First-principles data

An O atom (bonded to 3 In; to 3 In and 1 Zn without the defect; 2.95 Å from the defect) at an O vacancy holding two H (charge 0; as two H on metals; the missing O was bonded to 2 In and 1 Zn; nearest metals Zn at 1.9 Å, In at 2.0 Å, In at 2.1 Å, In at 3.1 Å and In at 3.4 Å) in amorphous In-Zn oxide (In:Zn = 1:1) was studied in r2SCAN (remark: such values missed their lab check; a learned potential made the glass; includes a lasting rearrangement of the glass), where its ¹⁷O quadrupolar coupling constant C_Q equals 5.23 MHz and its asymmetry η_Q of the quadrupole coupling tensor equals 0.49.

A Ti-for-Si substitution in β-Si3N4 was studied in HSE06 (remark: this method missed its lab check on levels), where its 300 K emission peak width (FWHM) for capture of a VBM hole by the -1 charge state equals 0.68 eV.

Within r²SCAN + T-matrix and Boltzmann transport, an interstitial Ni atom in monoclinic HfO2 (charge +2, no free-carrier scattering, 1e20 defects/cm³, axes a < b < c) (remark: this method missed its lab check on dopants that give free carriers; the defect's scattering is probably a little low; the host's anharmonic force constants fit less well than usual) is found to have an a-axis phonon thermal conductivity at 300 K of 11.4 W/(m·K), a κ_L along b at 300 K of 12.6 W/(m·K) and a lattice contribution to the thermal conductivity normal to both the a and b axes at 300 K of 9.71 W/(m·K).

H2O adsorbed on the clean anatase TiO2(001) surface (coverage 0.78 per nm², reacted: split into OH (on Ti) and H (on O), 1 O-H bond opened) was studied in HSE06-D3//r²SCAN+rVV10 (remark: not checked against measurements; the real surface's reconstruction is left out), where its reactive adsorption energy from the gas (negative if exothermic) equals -2.19 eV.

Within r2SCAN, an O atom (bonded to 1 In, 2 Ga and 1 Zn; 2.88 Å from the defect) at an O vacancy holding one H (charge +1; as H on metal; the missing O was bonded to 2 Ga and 1 Zn; nearest metals Zn at 2.0 Å, Ga at 2.5 Å, Ga at 3.3 Å, In at 3.6 Å and In at 3.7 Å) in amorphous InGaZnO4 of low density (4.75 g/cm³) (remark: such values missed their lab check; a learned potential made the glass; includes a lasting rearrangement of the glass) is found to have a ¹⁷O quadrupolar coupling constant C_Q of 1.15 MHz and an asymmetry η_Q of the quadrupole coupling tensor of 0.16.

interstitial Al in a-SiOₓ with stoichiometry parameter x = 1.5 (charge +1, mean over cells) was studied in r2SCAN (remark: the glass is a bond-switching model), where its N↑ − N↓ at the saddle point of migration equals 0 Bohr magnetons, its shortest interatomic distance to Al at the migration transition state equals 1.79 angstrom and its elastic strain energy of the glass network at the migration transition state equals 3.08 eV.

w-GaN:Sc with Sc at 25% of cation sites ((0001) film at -2% biaxial strain, one quasi-random Ga36Sc12N48 cell, lowest unconstrained path found for polarization reversal in 48 formula units) was studied in PBEsol (remark: not checked against measurements), where its ΔE_sw (switching barrier) equals 95.8 meV per formula unit.

Within RPBE//r²SCAN+rVV10, initially unpassivated, dimerized silicon (100) in the buckled p(2×2) structure, after taking up 5.1 HF per nm² by adsorption (1.18 nm² cell) (remark: a rebuilt layer, which a real surface needn't reach; r2SCAN+rVV10 missed its lab check on level shifts) is found to have a vacuum level offset between the modified and unmodified surfaces (modified minus unmodified), referenced to the bulk-like region of the slab of 0.27 eV.

R3m InGaZnO4 with Ti substituted for 6.25% of the Zn atoms (7.7×10²⁰ cm⁻³) (crystal with Ga and Zn in separate layers, periodic array of neutral dopants, at the undoped r2SCAN lattice, no spin-orbit coupling) was studied in TASK on r²SCAN geometries (remark: the same calculation in HSE06 missed its lab check), where its ΔE_BM (pristine host, rigid-band model, equal electron density) equals 1.362 eV, its optical effective mass m*_opt from rigidly filling the undoped host's conduction band with as many electrons equals 0.507 m0 and its unscreened Drude plasma frequency of the pure host with equivalent rigid-band electron doping equals 2.04 eV.

tetragonal (P42/nmc) Hf0.5Zr0.5O2 with Gd on 6.25% of the cation sites and compensating vacancies on 1.56% of the O sites (clamped to the polar phase's (001) plane at -3% biaxial strain, in its own lowest orientation, one quasi-random Hf15Zr15Gd2O63 cell) was studied in r²SCAN+rVV10 (remark: not checked against measurements), where its mean high-frequency relative permittivity equals 4.89.

LiNbO3 (R3c) (LiNbO3-type structure, in tension along [10-10], other stresses relaxed) was studied in r2SCAN, where its interatomic distance of the most elongated Li-O neighbor pair at 10% strain in tension equals 2.502 angstrom.

The initial uptake of dicarbonyl(methylcyclopentadienyl)(nitrosyl)molybdenum with no inhibitor on bare Mo(110) versus AlN(0001), with NH2 on three in four of the top Al atoms and NH3 on the rest (precursor at 10 Pa) was studied in transition-state theory on rev-vdW-DF2//r²SCAN+rVV10 (no better than guessing on published processes) (remark: this method missed its lab check on sticking probabilities; first steps on ideal surfaces, not a film's selectivity; this approach missed its lab check on selectivity; uptake on Mo(110) may be too high), where its log10[uptake rate on Mo(110) / uptake rate on AlN] at 150 °C equals 19.6, its log10[uptake rate on Mo(110) / uptake rate on AlN] at 250 °C equals 16.8 and its log10[uptake rate on Mo(110) / uptake rate on AlN] at 350 °C equals 14.9.

An O atom (bonded to 1 In, 1 Ga and 2 Zn; 3.08 Å from the defect) at interstitial H (charge -1; as H on metal; nearest metals Zn at 1.7 Å, Ga at 1.7 Å, Zn at 2.8 Å, Zn at 2.9 Å and Ga at 3.1 Å) in a-InGaZnO (In:Ga:Zn = 5:1:3) was studied in LAK on r²SCAN geometries (remark: such values missed their lab check; a learned potential made the glass; usually not the lowest form at this charge; includes a lasting rearrangement of the glass), where its ¹⁷O quadrupolar coupling constant C_Q equals 2.10 MHz.

Within B2GP-PLYP-D3(BJ)//ωB97X-D3(BJ), the dissociative attachment process e + HfO(OH)2 → O⁻ + Hf(OH)2 in the gas phase (remark: not checked against measurements) is found to have a thermochemical threshold at 0 K of 5.57 eV.

the bond scission of adsorbed CH2CHCHCO that gives CHCHCHCO* and H* on rhodium (211) was studied in optB88-vdW//rev-vdW-DF2 (remark: not checked against measurements), where its ΔE_rxn (species adsorbed separately) equals -0.02 eV.

Within r2SCAN, an O atom (bonded to 1 In and 2 Ga at 1.85 to 2.19 Å) in a-InGaZnO (In:Ga:Zn = 1:2:1) (defect-free, quenched sample 3) (remark: such values missed their lab check; a learned potential made the glass) is found to have a ¹⁷O quadrupolar coupling constant C_Q of -4.75 MHz and an asymmetry η_Q of the quadrupole coupling tensor of 0.67.